r2SCAN on HSE06 geometries run on monoclinic ZrO2, Pd replacing Zr, charge -1, spin 1/2, about C1 symmetry, nucleus: Pd with 6 O at 1.97 to 2.25 Å, part of the defect and with the most spin (remark: transition-metal guests' couplings missed their lab check; the orbital term is left out, and may be large) finished: dipolar ¹⁰⁵Pd hyperfine coupling constant T (A∥ = A_iso + 2T) = -33.9 MHz
r²SCAN run on amorphous In-Ga-Zn-O (In:Ga:Zn = 1:2:1), Ga atom (bonded to 5 O; 2.38 Å from the defect) at interstitial H (charge +1; as a hydroxyl; nearest metals Ga at 2.4 Å, Zn at 2.6 Å, Ga at 2.7 Å, Ga at 3.3 Å and In at 3.4 Å) (remark: not checked against measurements; a learned potential made the glass; without the cell's charged background, about 0.2 eV higher per unit of positive charge; with the core hole its sign may differ) finished: ΔEB(Ga 1s, initial state) with respect to the pristine-film Ga average = 0.42 eV, ΔEB(Ga 1s, initial state) with respect to the same site in the defect-free cell = 0.15 eV
r2SCAN ΔSCF on r2SCAN+rVV10 geometries run on clean GaN(10-10) surface, surface Ga atom (bonded to 3 N, and to F of the adsorbate; 0.1 Å above the adsorbate-free surface's top heavy atom; one of 2 alike) beside reacted SF6 (split into F3S (on N), F (on N) and 2 × F (on Ga)), adsorbate coverage of 1.01 per nm² (remark: its lab check passed, but had no case like this; its calibration, in a metal, may not carry over; other products may be lower) finished: Ga 2p3/2 core-level binding energy (CLBE, from the surface's pre-adsorption vacuum level, aligned to one measured peak) = 1122.00 eV
r2SCAN with semicore states run on amorphous InGaO_x (In/Ga = 2/1), In atom (bonded to 5 O at 2.03 to 2.22 Å), quenched sample no. 6, free of defects (remark: such values missed their lab check, which had only other elements; a learned potential made the glass) finished: quadrupole coupling constant C_Q of ¹¹⁵In = -220 MHz
HISS run on interstitial carbon near the interface between amorphous HfO2 and the underlying amorphous InGaZn4O7, 1.1 Å into the amorphous InGaZn4O7 from interface 2, bonded to 3 O at charge +4, bonded to 1 In + 2 O at charge 0 (remark: one site in one model; not converged with the cell's size; an unsure charge correction; its depth differs with its charge; the same calculation in HSE06 missed its lab check) finished: Hubbard U of the defect level, U_eff, with q = +3 as the middle charge state = -2.34 eV
harmonic transition-state theory on optB88-vdW//rev-vdW-DF2 run on reaction Ir(EtCp)(cod)* → Ir(cyclo[C(CHCH3)CHCHCHCH])(cod)* + H* on Ir(211) precovered with 7.7 CO per nm², 1.82 nm² cell, cod: 1,5-cyclooctadiene (remark: the same calculation in rev-vdW-DF2 missed its lab check on clean surfaces' barriers; may be too fast, as any rise to the separated fragments isn't counted) finished: log10(kf/s⁻¹) at 200 °C = 7.0, log10(kf/s⁻¹) at 300 °C = 8.0, log10(kf/s⁻¹) at 400 °C = 8.7
r2SCAN+rVV10 run on slab model of the monoclinic HfO2 (100) surface (P21/c, free-standing, 6 cation layers), 2 N substituted for 3 O, 1× per 27 Å² surface cell on each side (remark: not checked against measurements; the k-mesh can miss a band edge) finished: E_vac − E_VBM averaged over both surfaces = 5.62 eV, electron affinity E_vac − EC (avg. of both sides) = 2.78 eV
rev-vdW-DF2 run on CH adsorbed on C-precovered (10.7 nm⁻²) Al-terminated Al3Ti(110), simulation cell of 1.4 nm² in the surface plane (remark: the surface itself rearranges; the layer rearranges into a lower form than its reference; an adsorbed state may be short-lived; the layer has a lower arrangement that the search missed; may include a further rebuilding of the surface) finished: nearest-neighbour C_ads–Al_surf distance = 2.06 Å, nearest-neighbour C_ads–Ti_surf distance = 2.11 Å, adsorbate C–H bond length = 1.10 Å
PBEsol run on tetragonal (P42/nmc) Hf0.75Zr0.25O2 with Al on 6.25% of the cation sites and compensating vacancies on 1.56% of the O sites, stress-free, one quasi-random Hf23Zr7Al2O63 cell (remark: the same calculation in r2SCAN+rVV10 missed its lab check; the tetragonal cell is distorted, and is tetragonal only on average; the cell is held, and may deform if free) finished: tr(ε^S)/3 (static, relative) = 52.5, smallest principal static relative permittivity, strain-clamped = 22.0, intermediate principal clamped static permittivity ε^S = 46.7, highest principal static relative permittivity at constant strain = 88.7
r2SCAN-D4//ωB97X-D3(BJ) run on gas-phase ion-pair formation e⁻ + SnH3(NMe2) → SnH3⁻ + NMe2⁺ (rearranged) + e⁻ (remark: not checked against measurements) finished: thermodynamic threshold (T = 0 K) = 6.40 eV
r2SCAN with HSE06 band edges run on diamond cubic Si (Fd-3m, No. 227), substitutional Gd (remark: not converged with the cell's size; a charge may not be stable; unreliable, as a larger cell changes the relaxation energy greatly; this method missed its lab check on levels) finished: E_rel (h⁺ capture at q = -1) = 0.23 eV
HSE06 on r2SCAN geometries run on amorphous In-Ga-Zn oxide (In:Ga:Zn = 1:3:6), In atom (bonded to 5 O and 1 H; to 5 O without the defect; 1.91 Å from the defect) at an O vacancy holding two H (charge 0; as two H on metals; the missing O was bonded to 1 Ga and 3 Zn; nearest metals Ga at 1.6 Å, Zn at 2.1 Å, Zn at 2.2 Å, Zn at 2.7 Å and Zn at 3.4 Å) (remark: such values missed their lab check, which had only other elements; a learned potential made the glass; the sign means little, as η is near 1) finished: quadrupole coupling constant C_Q of ¹¹⁵In = -123 MHz
PBEsol run on α-cristobalite SiO2(101) with 4.9 single silanols per nm², band of the skeletal bend at N bonded to two C and Hf (mixed with the rock of CH3 bonded to C; the highest in wavenumber of 3 such; one mode per cell) at the reacting site after the step O-H* + Hf(NEt2)4 → O-Hf(NEt2)3* + HNEt2, 1.6 nm² cell (remark: not checked against measurements; the product may have lower forms; rough, from few k-points) finished: integrated IR absorption intensity per cell, summed over both in-plane polarisations = 39 km/mol
transition-state theory with Eckart tunneling on r2SCAN-D4//ωB97X-D3(BJ) run on gas-phase ligand exchange between GaF3 and SiH(CH3)3 to form GaHF2 and SiF(CH3)3 (remark: not checked against measurements; overstated, as the saddle lies below the reactants) finished: log10 of the bimolecular rate constant in cm³/(molecule·s) at 100 °C (high-pressure limit) = -10.8, log10 of the bimolecular rate constant in cm³/(molecule·s) at 200 °C (high-pressure limit) = -11.5, log10 of the bimolecular rate constant in cm³/(molecule·s) at 300 °C (high-pressure limit) = -12.0, log10 of the bimolecular rate constant in cm³/(molecule·s) at 400 °C (high-pressure limit) = -12.3
LAK on r2SCAN geometries run on InGaZnO4 (amorphous, quench rate = 3 K/ps), O atom (bonded to 1 In and 2 Ga at 1.83 to 2.31 Å), quenched sample no. 6, free of defects (remark: such values missed their lab check; a learned potential made the glass; the sign means little, as η is near 1) finished: ¹⁷O C_Q = -3.88 MHz
LAK on r2SCAN geometries run on amorphous In-Ga-Zn-O (In:Ga:Zn = 2:1:3), O atom (bonded to 1 In, 1 Ga and 1 Zn at 1.79 to 2.13 Å), quenched sample no. 3, free of defects (remark: such values missed their lab check; a learned potential made the glass) finished: ¹⁷O C_Q = 4.34 MHz
optB86b-vdW on r2SCAN geometries run on Ta5N6 (P63/mcm), Pt on N's site (remark: not checked against measurements) finished: Pt impurity formation energy, referenced to bulk Pt and N2 = 4.12 eV
harmonic transition-state theory on rev-vdW-DF2 run on the reaction Co(CO)4* → Co(CO)3* + CO* on Si-terminated CoSi2(111) precovered with 5.4 CH3 per nm², 1.12 nm² cell (remark: this method missed its lab check on clean surfaces' barriers; the surface itself rearranges; only an estimate, as no saddle converged; may be too fast, as any rise to the separated fragments isn't counted) finished: log10(kf/s⁻¹) at 200 °C = 9.6, log10(kf/s⁻¹) at 300 °C = 10.2, log10(kf/s⁻¹) at 400 °C = 10.6
harmonic transition-state theory on rev-vdW-DF2 run on the reaction CH3OH* → CH3* + OH* on Ru(0001) precovered with 5.9 C2H5 per nm², 1.02 nm² cell (remark: this method missed its lab check on clean surfaces' barriers; the program warned about an electronic state; a lower path, on which other bonds change too, may exist) finished: log10(kf/s⁻¹) at 200 °C = -10.7, log10(kf/s⁻¹) at 300 °C = -6.7, log10(kf/s⁻¹) at 400 °C = -3.9, log10 of the reverse rate constant in s⁻¹ at 300 °C, per site at unit coverages = -6.8, log10(reaction probability per collision from the gas) at 300 °C, site blocking by the layer ignored = -19.7
RPBE//r2SCAN+rVV10 run on clean Ge(001)-(2×1) apart from the reaction site, reaction PCl2* → PCl* + Cl* (decomposition of an adsorbed fragment; the group's Cl moves to a surface Ge atom that is two bonds from its site, and its P atom bonds to a surface Ge atom that is bonded to its site) at neighbouring atoms of two dimers in one row (Ge-PCl2 and Ge-Cl), 2.56 nm² slab cell (remark: r2SCAN+rVV10 missed its lab check on barriers; a spin crossing wasn't calculated) finished: activation energy = 0.64 eV, reverse reaction barrier = 0.95 eV
r²SCAN run on amorphous In-Ga-Zn oxide (In:Ga:Zn = 2:3:1), O atom (bonded to 2 In, 1 Ga and 1 Zn; 2.71 Å from the defect) at an O vacancy (charge 0; the missing O was bonded to 1 In, 1 Ga and 1 Zn; nearest metals In at 1.8 Å, Ga at 2.0 Å, Zn at 2.2 Å, In at 3.3 Å and In at 3.5 Å) (remark: such values missed their lab check; a learned potential made the glass; includes a lasting rearrangement of the glass) finished: ¹⁷O C_Q = -1.87 MHz, asymmetry parameter of the nuclear quadrupole interaction = 0.87
HSE06 run on interstitial H near the interface of orthorhombic HfO2(100) on amorphous SiO2, 6.4 Å into the amorphous SiO2 from interface 1, bonded to 1 O at charge +1, bonded to 1 Si at charge -1 (remark: one site in one model; a metastable level; the H stays a proton, with its electrons on the stack's own atoms; this method missed its lab check) finished: Et − EV (+1/0, o-HfO2) = 4.71 eV, thermodynamic (+1/0) charge-state transition level below the CB minimum of orthorhombic-phase HfO2 = 1.32 eV, thermodynamic transition level ε(+1/0) relative to the valence band maximum of amorphous SiO2 = 5.17 eV, energy from the +1/0 transition level up to the amorphous SiO2 CBM = 2.30 eV
r²SCAN run on W (Im-3m, No. 229), ordered alloy formed by replacing 1 out of every 16 W atoms with Ti, uncharged W15Ti ordered cell, symmetry Pm-3m, pulled along [100] under uniaxial stress finished: lateral strain ε_lat parallel to [010] at 1% axial extension = -0.3 %, lateral strain ε_lat parallel to [010] at 2.5% axial extension = -0.7 %, lateral strain ε_lat parallel to [010] at 5% axial extension = -1.3 %, lateral strain ε_lat parallel to [010] at 7.5% axial extension = -2.0 %, lateral strain ε_lat parallel to [010] at 10% axial extension = -2.7 %, lateral strain ε_lat parallel to [010] at 12.5% axial extension = -3.4 %
r2SCAN-D4//ωB97X-D3(BJ) run on gas-phase ligand exchange between RhH(CO)4 and Ga(CH3)3 to form Rh(CH3)(CO)4 and GaH(CH3)2 (remark: not checked against measurements) finished: ΔHr(T = 298 K) = 60.4 kJ/mol